Simulation summary

1. C14 TaV2: HSE06 (remark: doubtful: it includes the strain energy of another functional's geometry) energy of formation -0.2 eV per atom
2. rubidium chromium hydride Rb3CrH6 in Fm-3m: TASK largest spin moment on one atom 2.962 μB
3. (11-20) intermetallic Mo3Ru2Ni surface in P-6m2, 4.1 Å film: LDA work function 4.0 eV
4. 1T-SiTe2, Mn incorporated on the Si sublattice (Mn_Si), 1 in 9: rVV10 substitution energy -1.0 eV
5. intermetallic AuCu5, (10-10)-cut slab, about 12 Å thick ({11-20} on the underlying hexagonal axes): SOGGA computed band gap 0.0 eV
6. Li2TlAsS4 in I-42m: HSE06 computed band gap 2.3 eV
7. In3Ga3Al2P8 in Pmm2: LDA computed widest gap near the Fermi level 1.141 eV, computed gap between filled and empty levels 1.141 eV
8. CrMnAl in I4mm, Nb substituting for Cr, 1 in 9: HSE06 density of states within about 0.4 eV of the Fermi level 0.406 states/eV per atom
9. MgPb3Se2Te2 in R3m, Sb incorporated on the Se sublattice (Sb_Se) (next to 3 Mg and 3 Pb), 1 in 8: GGA-PBEsol (remark: doubtful) net spin moment of the cell 0.256 μB, largest spin moment on one atom 0.051 μB
10. barium iridium silicide BaIr4Si4 in I4/m, Al incorporated on the Si sublattice (Al_Si), 1 in 12: LDA (remark: doubtful: it includes the strain energy of another functional's geometry) substitution energy 0.2 eV
11. SrNi2Si2N in I4/mmm, neutral N vacancy, 30-atom cell: r²SCAN+rVV10 density of states within about 0.4 eV of the Fermi level 0.425 states/eV per atom
12. tetragonal Cu3AsS4, Ga incorporated on the As sublattice (Ga_As), 1 in 5: r²SCAN+SOC density of states within about 0.4 eV of the Fermi level 0.357 states/eV per atom
13. Ge in P42/mnm, neutral Ge vacancy (site 1 of 2), 48-atom cell, from the pure elements: HSE06 (remark: doubtful: it includes the strain energy of another functional's geometry) defect formation energy 3.7 eV
14. (010) intermetallic Ca3Ga4Al2 surface in C2/m, 6.6 Å film: GGA-PBEsol surface energy 1.1 J/m²
15. titanium gallium oxide Ti3GaO in Cmcm, (110) face, 8.9 Å film: SG4 density of states within about 0.2 eV of the Fermi level 1.030 states/eV per atom
16. (010) GeSiN2O surface in Cc, 11.3 Å film: GGA-PBEsol computed smallest direct gap 2.403 eV
17. In4GaP2As3 in P1, N substituting for P (next to 1 Ga and 3 In), 1 in 6: PET-OMAD-S+D3(BJ) (machine-learned potential) substitution energy 0.7 eV
18. (101) intermetallic Y5Ru4Ni surface in P4/mmm, 6.6 Å film: LDA (remark: doubtful: it includes the strain energy of another functional's geometry) surface energy 2.2 J/m²
19. LaSbO4 in C2/c, F incorporated on the O sublattice (F_O) (4-fold site), 1 in 16: HSE06 computed widest gap near the Fermi level 1.840 eV, computed gap between filled and empty levels 1.163 eV, net spin moment of the cell 1 μB, largest spin moment on one atom 0.164 μB
20. intermetallic VRh3 in P63/mmc: OFR2 density of states within about 0.2 eV of the Fermi level 0.635 states/eV per atom
21. WMo2S5Te in Cm, sheet, 1 layer: r²SCAN (remark: doubtful) electron affinity 3.7 eV
22. Rh2CoSe6 in C2/m: GGA-PBEsol volume 18 Å³ per atom
23. RuB in P-6m2, (11-20) surface, 8.5 Å film: GGA-PBEsol surface energy 3.4 J/m²
24. Ca2CdI6 in C2/m: rVV10 (remark: without LO-TO splitting) top optical phonon 203 cm⁻¹